calcium-doped Hf0.5Zr0.5O2 in the polar Pca2_1 phase, Ca on 6.25% of cation sites with compensating V_O on 3.12% of O sites, film orientation (111), biaxial strain +2%, alloy model: one Hf15Zr15Ca2O62 SQS, domain state: single, tensor axes: 1 = long axis, 3 = P direction from the fluorite reference by r²SCAN+rVV10 (remark: not checked against measurements) → elastic constant C11 286 GPa, elastic constant C22 362 GPa, elastic constant C33 369 GPa, elastic constant C23 118 GPa, elastic constant C13 88 GPa, elastic constant C12 114 GPa
Ba3Sn5 (space group Cmcm), r2SCAN structure, axes b < a < c by PBEsol + Boltzmann transport with a constant mean free path (remark: not checked against measurements) → transverse orbital magnetoresistance Δρ/ρ (averaged over three axes, with field times mean free path at 100 T nm) 3.2 %, transverse orbital magnetoresistance Δρ/ρ (averaged over three axes, with field times mean free path at 1000 T nm) 77 %, longitudinal orbital magnetoresistance Δρ/ρ (averaged over three axes, with field times mean free path at 100 T nm) 2.0 %, longitudinal orbital magnetoresistance Δρ/ρ (averaged over three axes, with field times mean free path at 1000 T nm) 30 %
BP (space group F-43m), vacancy-type Frank partial dislocation, Burgers vector 1/3⟨111⟩, line along ⟨110⟩, fault plane (111), core structure: 5/7 ring, with every atom fourfold, dipole array with cores 13 Å apart by r2SCAN (remark: not checked against measurements; the cell has little or no gap, so it may not be converged) → shortest B-P bond (at the P core) 1.85 Å, longest B-P bond (at the P core) 2.27 Å, shortest P-P bond (at the P core) 2.14 Å, longest P-P bond (at the P core) 2.34 Å
gas-phase reaction Co(EtCp)2 → Co + [CH3][CH2][C]1[CH][CH][CH][CH]1[CH]1[CH][CH][CH][C]1[CH2][CH3] by transition-state theory on ωB97M-V//PBE0-D3(BJ) with Lindemann falloff (remark: this method missed its lab check on main-group rates; the saddle lies below the separated products; spin-contaminated; a ground state's spin is unsure; a bond opens before this saddle, over an unknown barrier; the products need a change of spin) → log10 of an upper bound on the rate constant in s⁻¹ (300 °C, in 100 Pa of N2) -16.7
bare RuAl(110), C atom (bonded to H, 2 C and Ru; one of 3 alike) of intact adsorbed (2,4-dimethylpentadienyl)(ethylcyclopentadienyl)ruthenium, coverage 1.00 per nm² by r²SCAN+rVV10 (remark: partly dissociated, with a bond stretched by over 18%) → bond length C-H 1.08 Å, shortest bond length C-C 1.43 Å, longest bond length C-C 1.46 Å, bond length C-Ru 2.20 Å, height above the adsorbate-free surface's top heavy atom 3.3 Å
amorphous In2O3, O atom (bonded to 3 In; 1.71 Å from the defect) at interstitial H (charge +1; as a hydroxyl; nearest metals In at 2.4 Å, In at 2.4 Å, In at 2.8 Å, In at 2.9 Å and In at 3.3 Å) by LAK on r²SCAN geometries (remark: such values missed their lab check; a learned potential made the glass) → quadrupole coupling C_Q of ¹⁷O 3.63 MHz
diamond cubic Si (space group Fd-3m), Zn on a lattice site paired with Zn on a lattice site (Zn_Si–Zn_Si), charge -2, atom: Si with 1 Zn at 2.33 Å and 3 Si at 2.33 to 2.36 Å, 2.3 Å from the defect by r²SCAN ΔSCF (remark: such values missed their lab check; one k-point can split like atoms by about 0.3 eV; the frozen core may make Si's shifts 10 to 20% too large) → core-level Si 2p binding-energy shift (relative to the perfect crystal) -1.13 eV, initial-state part of the Si 2p shift (relative to the perfect crystal) -1.10 eV, final-state (screening) part of the Si 2p shift (relative to the perfect crystal) -0.03 eV
a-Ta2O5 (4.7 OH/nm²), reaction C4H12NSi* + H2O → C4H13NOSi + H* at a full inhibitor layer of bis(dimethylamino)dimethylsilane (bound by SiMe2(NMe2)2 + H* → SiC4H12N* + C2H7N; 3.1 per nm²), surface cell area 1.27 nm² by r²SCAN+rVV10 (remark: this method missed its lab check on layers' densities and losses; one patch of a glass that a learned potential made; the slab has a lower form) → reaction energy (from the separated reactants to the adsorbed products) -0.44 eV, reaction energy (from the separated reactants to the separated products) 0.56 eV, desorption energy of the gaseous product 1.00 eV